We ran DLPNO-CCSD(T)/CBS//B3LYP-D4 plus ωB97M-V/SMD solvation on the aqueous cleavage of the Si-H bond of Si(SiH3)3-H (a cluster model of silicon) by F⁻ (no further explicit waters, etchant at 1 mol/L, associative path) (remark: this method missed its lab check; with so few waters the separated reactants lie too high, so the etchant seems too reactive) and found that its ΔG of the reactant complex vs. separated reactants (25 °C) is 4.4 kJ/mol, its G_rel of the intermediate (adduct, 25 °C, separated reactants as reference) is -19.0 kJ/mol and its Gibbs free energy of the product complex relative to the separated reactants at 25 °C is 73.5 kJ/mol.
We ran ωB97M-V/SMD//B3LYP-D4 on the aqueous cleavage of the Si-O bond of Si(OSiH3)2(OCH3)-OSiH3 (a cluster model of SiO2) by H3PO4 (3 further explicit waters, etchant at 1 mol/L, associative path) (remark: this method missed its lab check) and found that its Gibbs free energy of the product complex relative to the separated reactants at 25 °C is 29.2 kJ/mol.
When a nickel dopant on a titanium site in anatase titania (I41/amd, tetragonal) (charge +1, spin 1/2, about Cs symmetry, nucleus: Ti with 6 O at 1.87 to 2.39 Å, 2.39 Å from the atom with the most spin) is calculated with hybrid DFT (HSE06) (remark: not checked against measurements; a lower, rearranged state exists), the nuclear quadrupole coupling constant C_Q of ⁴⁷Ti is 33.9 MHz and the quadrupolar asymmetry parameter η_Q is 0.13.
When O-deficient site (V_O) with added H close to the a-Al2O3/a-SiO2 interface (z = 1.7 Å into amorphous SiO2, with z = 0 at interface 1) is calculated with DFT (r2SCAN) (remark: one site in one model; shallow levels aren't counted; the passivant doesn't stay bonded at the defect), the preferred charge state for a Fermi level at the valence band top of amorphous Al2O3 is 3 e and the stable charge state at the CBM of amorphous Al2O3 is -1 e.
We ran r2SCAN+rVV10 on the reaction Hf(OCH3)2* + F* + CH3OH(g) → Hf(OCH3)3* + HF(g) at a top Hf atom (originally bonded to 6 F) on HfF4(-111) surface (A = 1.78 nm² per surface cell) (remark: not checked against measurements; a state may be metastable) and found that its reaction energy of the ligand uptake step is 0.29 eV.
We ran r2SCAN+rVV10//rev-vdW-DF2 on IrCp adsorbed on Ir(100) (remark: the same calculation in rev-vdW-DF2 missed its lab check) and found that its formation energy relative to Ir(s), CH4(g) and H2(g) is 4.31 eV.
When an O vacancy near the interface of amorphous Al2O3 on single-layer WSe2 (2.1 Å deep in the a-Al2O3 layer measured from interface 1, bonded to 3 Al) is calculated with HSE06+D3(BJ) (remark: one site in one model; a metastable level; this method missed its lab check; includes rebonding), the optical (0 → +1) transition level above the monolayer WSe2 VBM is -0.25 eV, the lattice relaxation energy following the vertical 0 → +1 transition is 1.51 eV and the total mass-weighted displacement, +1/0 is 5.5 amu^½ Å.
When a magnesium dopant on a gallium site complexed with an oxygen dopant on an arsenic site in zinc-blende gallium(III) arsenide (lowest formation energy configuration for each q) is calculated with hybrid DFT (HSE06), the trap level E_t − E_v (0/-) is 1.23 eV, the pressure coefficient of ε(0/-1) − E_V is -15 meV/GPa and the pressure dependence of the (0/-1) level depth below E_C, d(E_C − E_T)/dP is 133 meV/GPa.
When Cr at the coincidence interface of Ru(0001) with Si-terminated 3C-SiC(111) (one solute atom per 0.76 nm², matched at 4:3 surface cells, rotated by 30°, SiC strained by 1.4% and 1.4%) is calculated with RPBE (remark: not checked against measurements; an idealized interface, with no sites tried inside the SiC), the segregation energy at the preferred site with respect to the substitutional position in bulk Ru (negative = exothermic) is -0.14 eV.
We ran ωB97M-V/SMD//B3LYP-D4 on the aqueous cleavage of the Ge-Si bond of Ge(OH)2-Si on an edge of a ten-atom cage cut from silicon and capped with H, as on a (100) face, with Si elsewhere (a cluster model of SiGe) by OH⁻ (3 further explicit waters, etchant at 1 mol/L, associative path) (remark: this method missed its lab check; the change with temperature is unreliable; ωB97M-V's barriers for Ge and SiGe are far above those from measured etch rates) and found that its largest free energy barrier at 80 °C measured from the reactants or any preceding minimum is 77.6 kJ/mol and its log10 of the Eyring rate constant per bond (s⁻¹) at 80 °C and 1 M etchant is 1.4.
We ran PBEsol on HSE06 geometries on an aluminum dopant on a silicon site complexed with the lithium interstitial in quartz (silicon dioxide) (P3221, trigonal) (charge +1, spin 1/2, about C1 symmetry, nucleus: Si with 4 O at 1.59 to 1.69 Å, 1.69 Å from the atom with the most spin) (remark: HSE06, which gave the structure, may spread the hole too far; the isotropic part lacks core polarization) and found that its A_iso(²⁹Si) is 21.2 MHz and its anisotropic ²⁹Si hyperfine constant b (A∥ = a + 2b) is 0.17 MHz.
We ran LAK on r2SCAN geometries on an O atom (bonded to 1 In and 4 Zn; 3.12 Å from the defect) at interstitial H (charge -1; as H on metal; nearest metals Zn at 1.6 Å, Zn at 1.7 Å, In at 2.8 Å, Zn at 2.8 Å and Zn at 3.3 Å) in amorphous In-Zn oxide (In:Zn = 1:2) (remark: such values missed their lab check; a learned potential made the glass; usually not the lowest form at this charge) and found that its ¹⁷O quadrupolar coupling constant C_Q is 2.58 MHz.
We ran HSE06 (relaxed in HSE06) on vacant O site in amorphous Sn–Zn oxide (Sn:Zn = 1:2) (averaged across sites) (remark: a learned potential made the glass; not checked against measurements; the RPA puts such levels lower in energy; some of its traps are shallow in r2SCAN, and may ionise in a larger cell) and found that its trap depth E_c − E_t (2+/0) is 0.05 eV, its (+2/0) charge transition level below the conduction band minimum, after any downhill hop in each charge state is -0.04 eV and its E_c − E_t(+2/0), both charges kept at one site is 0.22 eV.
When the etch step *AlF + *O + HF(g) → *AlF-F + *O-H (HF splitting its H-F bond) on fluorine-terminated α-phase Al2O3(0001), terminal F 5.1 nm⁻², bridging F 5.1 nm⁻² (at a site with one Al that starts bonded to O at 1.78, O at 1.80, O at 1.88, O at 1.92, O at 1.97 and F at 1.89 Å, 1.37 nm² cell) is calculated with rev-vdW-DF2//r2SCAN+rVV10 (remark: not checked against measurements; an adsorbed atom ends beneath the surface; other bonds change too), the E(product) − E(separated reactants) at the best site found is 0.73 eV.
We ran HSE06 on r2SCAN geometries on an O atom (bonded to 2 In and 2 Zn; 2.66 Å from the defect) at interstitial H (charge -1; as H on metal; nearest metals Zn at 1.7 Å, Zn at 1.9 Å, Zn at 2.5 Å, Zn at 2.8 Å and Zn at 3.1 Å) in amorphous oxide with a metal composition of In:Ga:Zn = 2:1:3 (remark: such values missed their lab check; a learned potential made the glass; usually not the lowest form at this charge; includes a lasting rearrangement of the glass) and found that its ¹⁷O quadrupolar coupling constant C_Q is -2.17 MHz.
We ran DFT (r2SCAN) on O_C substitutional defect at a 90° Shockley partial with C core in cubic silicon carbide (SiC) (F-43m, cubic) (Burgers vector 1/6⟨112⟩, line along ⟨110⟩, glide plane (111), core structure: glide set, with the double-period reconstruction, one defect per 12.3 Å of line) and found that its nearest-neighbor distance of O in bulk, q = +2 is 2.00 Å and its Löwdin charge of O in the bulk, charge state +2 is -0.68 e.